Simulation summary

## Ta2TiSi3C6 (space group P3m1)
LDA results
density of states within about 0.4 eV of the Fermi energy: 0.317 states/eV per atom

## In₄Te₂SeS (space group R3m, no. 160)
PET-MAD-S 1.6+D3(BJ) (machine-learned potential) results
lowest zone-center optical phonon frequency (negative if imaginary): 19.89 cm-1

## ZnTeO4 (space group P2/c), on the lattice of ZnWO4
HISS results
remark: without LO-TO splitting
highest phonon wavenumber at q = 0 (without LO–TO splitting): 849 cm-1

## AlB₂P₃ (space group P3m1, no. 156)
PET-OMAD-S (machine-learned potential) results
lowest zone-center optical phonon frequency (negative if imaginary): 114.2 cm-1

## LaCoNiB2 (space group I-4m2)
r2SCAN results
density of states within about 0.2 eV of the Fermi energy: 0.404 states/eV per atom
Drude ħω_p (rms average over x, y and z): 3.943 eV
unscreened plasma energy in the basal plane: 3.428 eV
free-carrier plasma energy in the c direction: 4.810 eV
ρ0λ averaged over transport directions: 15.04 10⁻¹⁶ Ω m²
resistivity–mean free path product in the basal plane: 19.07 10⁻¹⁶ Ω m²

## ZnRhTi (space group P4mm, no. 99)
SOGGA results
density of states within about 0.2 eV of the Fermi energy: 0.547 states/eV per atom

## ordered Sn₀.₉Si₀.₁ (space group R3m, no. 160)
r2SCAN results
lowest zone-center optical phonon frequency (negative if imaginary): 28.34 cm-1

## VInCaF₆ (space group P312, no. 149), -1.5% uniaxial strain parallel to [0001]
HSE06 results
remark: without LO-TO splitting
highest phonon wavenumber at q = 0 (without LO–TO splitting): 505 cm-1